Simulation summary

- transfer of hfac from adsorbed SiOC(CF3)(CHC(CF3)(O)) to the Ru(0001) surface to leave an adsorbed Si atom, hfac: hexafluoroacetylacetonate: harmonic transition-state theory on optB88-vdW//rev-vdW-DF2 (remark: the same calculation in rev-vdW-DF2 missed its lab check on barriers) log10 of the forward rate coefficient in s⁻¹ at 200 °C 8.2, log10 of the forward rate coefficient in s⁻¹ at 300 °C 9.0, log10 of the forward rate coefficient in s⁻¹ at 400 °C 9.6, log10 of the backward rate constant in site⁻¹ s⁻¹ at 300 °C and unit coverages 8.9
- elemental silicon-I, interstitial arsenic atom (As_{i}), charge -1, atom: Si with 1 As at 2.26 Å and 3 Si at 2.29 to 2.37 Å, 2.3 Å from the defect: r²SCAN ΔSCF (remark: such values missed their lab check; one k-point can split like atoms by about 0.3 eV; the frozen core may make Si's shifts 10 to 20% too large) ΔBE(Si 2p) vs. defect-free bulk -0.74 eV, Si 2p BE shift due to initial-state effects, relative to the perfect lattice -0.54 eV, final-state contribution to the Si 2p core-level shift relative to the perfect crystal -0.20 eV
- gas-phase reaction Hf(OMe)4 + NH3 → Hf(NH2)(OMe)3 + MeOH: transition-state theory on ωB97M-V//PBE0-D3(BJ) (remark: not checked against measurements; the saddle lies below the separated products; the barrier from the reactants' complex may be much higher) log10 of the rate per molecule in s⁻¹ at a co-reactant partial pressure of 100 Pa and 200 °C -1.3, log10 of the rate per molecule in s⁻¹ at a co-reactant partial pressure of 100 Pa and 300 °C -0.5, log10 of the rate per molecule in s⁻¹ at a co-reactant partial pressure of 100 Pa and 400 °C 0.1
- gaseous GeO(OH), name: hydroxooxogermanium: binary-encounter-Bethe (BEB) theory on Hartree-Fock orbitals with an ωB97M-V threshold (remark: not checked against measurements; its ionization threshold is unsure) peak electron-impact total ionization cross section (TICS) 5.79 Å², incident electron energy at maximum ionization cross section 84 eV